crystal; symmetry; theory; remark; log moment slope with log volume; hydrostatic bulk modulus [GPa]
La2MnZnN; P4/mmm; r2SCAN meta-GGA; -; 0.51; 78.8
Hf3VRu4; No. 123; r2SCAN meta-GGA; -; 1.88; 214
MgNiRh4Ga2; P4/mmm; r2SCAN meta-GGA; -; 0.85; 195
Mn2CoGe; No. 44; r2SCAN meta-GGA; -; 0.75; 115
ThCr2Si2-type TlCo2S2; I4/mmm; r2SCAN meta-GGA; -; 0.09; 53.0
TiAgIn2; P4/mmm; r2SCAN meta-GGA; -; 3.25; 87.4
Tb3Ni13B2; P6/mmm; r2SCAN meta-GGA; 4f moments left out; 1.89; 170
W2Ni8Pt; No. 12; r2SCAN meta-GGA; -; 20.7; 248
Y2ScMg; No. 123; r2SCAN meta-GGA; -; 1.43; 43.0
MnSi2; No. 139; r2SCAN meta-GGA; -; 3.56; 171
Y5Ga2Sn; I4/mcm; r2SCAN meta-GGA; -; 3.50; 62.0
Hf3Fe2Rh; No. 123; r2SCAN meta-GGA; -; 2.76; 166